DFT results

DFT (LDA) predicts that a neutral Ga vacancy (site 3 of 4) in La2NiGa10 (I4/mmm) (26-atom cell) has a DOS near E_F (about ±0.4 eV) of 0.324 states/eV per atom.

DFT-PBEsol predicts that monoclinic MgBi₂ (100) (C2/m, no. 12) (10.2 Å thin film) has a DOS near E_F (about ±0.2 eV) of 0.544 states/eV per atom.

vdW-DF predicts that the Si_In defect (next to 3 P and 1 Sb) in trigonal In₂Al₄P₃Sb₃ (P3m1, no. 156) (1 in every 8 substituted) (remark: doubtful: the moment doesn't fit the electron count, so bands are partly filled on this k-mesh) has a net spin magnetic moment per cell of 0.556 Bohr magnetons and a highest spin moment of any atom of 0.117 Bohr magnetons.

DFT-HSE06 gives a slab cut parallel to the (110) plane of PtPdCu₂ (t ≈ 8 Å, outermost Cu atoms replaced with Mg) a work function Φ of 4.14 eV.

DFT-PBEsol predicts that the Li_Ge defect (site 1 of 2) in 4H-germanium (1 in every 32 substituted) has a computed energy gap between occupied and unoccupied states of 0.000 eV.

DFT (LDA) predicts that an atomically thin sheet of monoclinic SnPtSSe₃ (Cm, no. 8) (number of layers: 2) (remark: doubtful) has an IP of 5.85 eV.

mBEEF predicts that the Si_Sb defect in half-Heusler ErNiSb (F-43m, no. 216) (1 in every 8 substituted) (remark: doubtful: it includes the strain energy of another functional's geometry) has a ΔE_sub of 1.35 eV.

r²SCAN+D3(BJ) gives monoclinic Mg₂Ga₂Al₃ (100) (C2/m, no. 12) (9.5 Å thin film) (remark: doubtful: it includes the strain energy of another functional's geometry) a γ_surf of 0.94 J/m².

DFT-r2SCAN predicts that the Vac_O× defect (site 1 of 2) in orthorhombic Ca₂VO₃ (Immm, no. 71) (36-atom simulation cell) has an average outward displacement of the defect's nearest neighbors of 0.018 Å and a largest host-atom relaxation distance of 0.021 Å.

DFT (LDA) gives tetragonal Fe₄Al₃Si (110) (P4/mmm, no. 123) (9.9 Å thin film) a DOS near E_F (about ±0.2 eV) of 0.993 states/eV per atom, a spin polarisation of the electronic states near the Fermi level of -43.66 % and a highest spin moment of any atom of 1.819 Bohr magnetons.

rVV10 gives an atomically thin sheet of monoclinic Sb₂Te₅ (C2/m, no. 12) (1 layer thick) an E_form of 0.17 eV per atom.

r²SCAN+rVV10 gives tetragonal Co₄CuGa₅ (P4/mmm, no. 123) (remark: doubtful: it includes the strain energy of another functional's geometry) an E_form of -0.17 eV per atom.

DFT-HSE06 gives tetragonal Ca₃ZnTa₄N₄O₈ (P-42m, no. 111) a V/N of 11.9 A^3/atom.

DFT-PBEsol predicts that tetragonal YZrAs (P4/nmm, no. 129) has an elastic constant C33 of 195.7 GPa, an elastic constant C44 of 61.03 GPa, a Voigt-Reuss-Hill Poisson ratio ν_VRH of 0.275, a longitudinal sound speed in the polycrystalline material of 5.126 km/s, a speed of sound (shear waves, polycrystal) of 2.856 km/s and a Debye temperature from elastic wave velocities of 339.8 K.

SCAN+rVV10 gives tetragonal Sr₃Ca₄ (I4/mmm, no. 139) a DOS near E_F (about ±0.2 eV) of 1.374 states/eV per atom.

HISS predicts that the (11-20) surface of CaMg2PBi (P3m1) (6.7 Å film) has a computed band gap E_g of 1.40 eV.